Calculated properties

Calculations on Ag₁₆Mg₇SbO₃₂ (space group I4̄, tetragonal) with DFT-r2SCAN yield an E_form of -0.83 eV/atom. Calculations on the (010) surface of Y5Ni6 (space group Cmmm) with the study of adsorption in HSE06 (starting from r2SCAN's structures) (remark: on one of two sides that nearly tie) yield an E_ad of H using HSE06 of -0.91 eV, an E_ads of CO (HSE06) of -2.119 eV and a HSE06 adsorption energy difference E_ads(H) − E_ads(CO) of 1.20 eV.